Task: estimate the r²SCAN result for Sc2Ir3Ga5 (Cmc21).
Answer: Sc 3d electron count per atom (filled states) 1.8, occupied Sc 3d band center relative to the Fermi level -2.41 eV, Ir 5d electron count per atom (filled states) 8.1, occupied Ir 5d band center relative to the Fermi level -2.89 eV, Ga 4s electron count per atom (filled states) 1.1 and occupied Ga 4s band center relative to the Fermi level -7.05 eV

Q: What does r²SCAN+rVV10 give for Cs2FeTe2 (Ibam)?
A: The Te 5p electron count per atom (filled states) is 5.1 and the normalized first moment of the occupied Te 5p projected density of states about the VBM is -2.05 eV.

Task: estimate the r²SCAN+rVV10 result for C19H14Cl2O2 (P-1).
Answer: Cl 3p electron count per atom (filled states) 5.1 and normalized first moment of the occupied Cl 3p projected density of states about the VBM -3.38 eV

Q: What does r²SCAN give for SmCuW2O8 (P-1)?
A: The Sm 5d electron count per atom (filled states) is 1.1, the normalized first moment of the occupied Sm 5d projected density of states about the VBM is -5.45 eV, the Cu 3d electron count per atom (filled states) is 9.7, the normalized first moment of the occupied Cu 3d projected density of states about the VBM is -0.85 eV, the W 5d electron count per atom (filled states) is 3.1 and the normalized first moment of the occupied W 5d projected density of states about the VBM is -6.40 eV.

Task: estimate the r²SCAN result for MgIn2Sn (P4mm).
Answer: In 5s electron count per atom (filled states) 1.4, occupied In 5s band center relative to the Fermi level -4.59 eV, In 5p electron count per atom (filled states) 1.9, occupied In 5p band center relative to the Fermi level -3.46 eV, Sn 5s electron count per atom (filled states) 1.7 and occupied Sn 5s band center relative to the Fermi level -6.84 eV

Task: estimate the r²SCAN result for Sn3PS4F3 (R3).
Answer: S 3p electron count per atom (filled states) 4.5, normalized first moment of the occupied S 3p projected density of states about the VBM -2.28 eV, F 2p electron count per atom (filled states) 5.6 and normalized first moment of the occupied F 2p projected density of states about the VBM -4.72 eV

Q: What does r²SCAN give for CaLa4Si3O13 (P63)?
A: The O 2p electron count per atom (filled states) is 5.0 and the normalized first moment of the occupied O 2p projected density of states about the VBM is -2.04 eV.

Q: What does r²SCAN give for YMn4Ge6 (I-42m)?
A: The Ge 4p electron count per atom (filled states) is 2.8 and the occupied Ge 4p band center relative to the Fermi level is -3.43 eV.

Task: estimate the r²SCAN+U result for La2MnO6 (C2/c).
Answer: La 5d electron count per atom (filled states) 1.1, normalized first moment of the occupied La 5d projected density of states about the VBM -2.27 eV, La 4f electron count per atom (filled states) 0.2, normalized first moment of the occupied La 4f projected density of states about the VBM -1.39 eV, Mn 3d electron count per atom (filled states) 4.8 and normalized first moment of the occupied Mn 3d projected density of states about the VBM -5.08 eV

Task: estimate the r²SCAN result for LiSnO(AsO4) (C2/c).
Answer: Sn 5s electron count per atom (filled states) 0.6, normalized first moment of the occupied Sn 5s projected density of states about the VBM -6.94 eV, Sn 5p electron count per atom (filled states) 0.9, normalized first moment of the occupied Sn 5p projected density of states about the VBM -4.29 eV, As 4s electron count per atom (filled states) 0.5 and normalized first moment of the occupied As 4s projected density of states about the VBM -8.91 eV

Task: estimate the r²SCAN+rVV10 result for C8H15ClN4O3 (P-1).
Answer: N 2p electron count per atom (filled states) 3.5, normalized first moment of the occupied N 2p projected density of states about the VBM -5.59 eV, Cl 3p electron count per atom (filled states) 5.7 and normalized first moment of the occupied Cl 3p projected density of states about the VBM -1.41 eV

Q: What does r²SCAN give for Ag3AlF6 (C2/m)?
A: The Ag 4d electron count per atom (filled states) is 9.9, the normalized first moment of the occupied Ag 4d projected density of states about the VBM is -0.94 eV, the Al 3p electron count per atom (filled states) is 0.5, the normalized first moment of the occupied Al 3p projected density of states about the VBM is -5.04 eV, the F 2p electron count per atom (filled states) is 5.7 and the normalized first moment of the occupied F 2p projected density of states about the VBM is -3.92 eV.